compound	symmetry	method	result
cubic ZrAuGa	F4̄3m, #216	r2SCAN+rVV10	cell volume per atom 20.3 Å³/atom
La4Se3S	Pm-3m	r²SCAN	EPC constant λ 0.460; average distance an electron travels between collisions at room temperature 5.850 nm